DFT results

crystal; symmetry; case; method; volume [A^3/atom]
AgCuF6; R-3; -1.2% biaxial strain in the (11-20) plane; HISS; 12.5
Ti3W3Ge2Si; P-62m; -; HSE06; 15.3